Calculated properties

The reaction HfCp(NMe2)3 → C11H22HfN3* + H* (by C-H scission; HfCp(NMe2)3 = (cyclopentadienyl)tris(dimethylamido)hafnium) at a full inhibitor layer of ethanol (bound by EtOH → C2H5O* + ½ H2; 5.7 per nm²) on Ru(0001) (clean surface) (1.57 nm² cell) was studied in optB88-vdW//r²SCAN+rVV10 (remark: not checked against measurements; an unconfirmed saddle; the inhibitors move aside, over an unknown barrier), where its apparent barrier (transition state vs. separated reactants) equals 0.97 eV, its activation barrier from the adsorbed state equals 1.79 eV and its ΔETS = ETS(with inhibitor) − ETS(without inhibitor), best site on each surface equals 3.14 eV. an OH adsorbate layer on Si-terminated PtSi(011), indexed with b < a < c (1.58 nm² cell) was studied in r²SCAN+rVV10//rev-vdW-DF2 (remark: not checked against measurements; the surface itself rearranges; lies above a mixture of thinner and denser layers in rev-vdW-DF2; may be far too high, as forms that rebuild the surface were set aside), where its mean reaction energy per adsorbate for forming the adlayer from H2O(g) and H2(g), at 10.8 nm⁻² equals -1.04 eV and its mean reaction energy per adsorbate for forming the adlayer from H2O(g) and H2(g), at 12.0 nm⁻² equals -0.97 eV. Within HSE06 hybrid DFT, hafnium-doped wurtzite ZnO (2.08% of the cation sites) with 2.08% compensating cation vacancies (stress-free, one quasi-random Zn46HfO48 cell) (remark: not checked against measurements) is found to have a stiffened longitudinal acoustic velocity along c of 6.07 km/s. Within r²SCAN + Landauer transport, Si substituting for Co at the asymmetric 61.9° grain boundary (1 -5 5)/(-7 -1 1) (Σ17) in fluorite CoSi2 (lowest arrangement found, 1.98 antisite atoms per nm²) (remark: this method missed its lab check on pure metals' clean boundaries; a lower structure may exist; may not be converged) is found to have a RA of 1.64 fΩ m², a R̄ (incident from (1 -5 5) grain) of 56.9 %, a R̄ (incident from (-7 -1 1) grain) of 56.4 % and a Landauer conductance per unit area of 0.3452 ×10¹⁵ S/m². Within HSE06 on r²SCAN geometries, a Ga atom (bonded to 5 O at 1.82 to 2.15 Å) in amorphous In-Ga oxide (In:Ga = 1:1) (defect-free, quenched sample 1) (remark: such values missed their lab check; a learned potential made the glass) is found to have a ⁷¹Ga quadrupolar coupling constant C_Q of -20.3 MHz. Within r²SCAN+rVV10, a zero-bias junction of w-Ga0.67Sc0.33N(0001) with N-terminated TiN(111) on both sides (8 cation planes thick, ordered alloy with zigzag chains of the rarer cation, rock-salt TiN strained to fit the film, abrupt single-domain model, planes counted from the interface that the polarization points away from) (remark: not checked against measurements) is found to have an out-of-plane polar cation–anion displacement in cation layer 1 of 0.49 Å, an out-of-plane polar cation–anion displacement in cation layer 2 of 0.55 Å, an out-of-plane polar cation–anion displacement in cation layer 3 of 0.57 Å, an out-of-plane polar cation–anion displacement in cation layer 4 of 0.57 Å, an out-of-plane polar cation–anion displacement in cation layer 5 of 0.56 Å and an out-of-plane polar cation–anion displacement in cation layer 6 of 0.55 Å. a vacuum-separated HfO2 (010) slab containing 6 cation layers and constructed from the monoclinic structure (space group P21/c) (with 3 H2O taken up on each face per 26 Å² cell) was studied in HSE06 on r²SCAN+rVV10 geometries (remark: not checked against measurements), where its total energy referenced to the bulk monoclinic (P21/c) crystal and isolated H2O molecules at T = 0 K equals -114.6 meV per cation. The removal of one surface atom as SiO(g) on dimerized Si0.5Ge0.5(100) (2×1) with one H at each end of every dimer, after O adsorption at an areal density of 3.3 atoms per nm² (1.23 nm² cell) was studied in rev-vdW-DF2//r²SCAN+rVV10 (remark: not checked against measurements; a rebuilt layer, which a real surface needn't reach; an upper bound; one random arrangement of the alloy), where its energy cost of removal at the easiest site found, with any ligands abstracted from the surface equals 3.51 eV.